Calculated properties

crystal & case & method & remark & result \\
\hline
bare β-Si3N4(10-10) & C atom (bonded to 2 O and C, and to Si of the surface) of intact adsorbed acetic acid, coverage 0.76 per nm² & r2SCAN+rVV10 & at best metastable, as a reacted form is lower; a bond of the surface opens & minimum C–O bond length 1.40 Å; largest bond length d(C–O) 1.50 Å; length of the C–C bond 1.50 Å; length of the C-Si bond to the substrate 1.94 Å; vertical distance above the highest heavy atom of the adsorbate-free surface 2.2 Å \\
Si(100)-(2×1) slab with one NH$_2$ at the same end of every dimer in a row and one H at the opposite end & C atom (in CO2; bonded to 2 O, and to Si of the surface) of reacted CO2 (inserted into a surface Si-Si bond), areal coverage of 0.85 per square nanometer & r2SCAN+rVV10 & other products may be lower & minimum C–O bond length 1.21 Å; largest bond length d(C–O) 1.35 Å; length of the C-Si bond to the substrate 1.93 Å; vertical distance above the highest heavy atom of the adsorbate-free surface -0.2 Å \\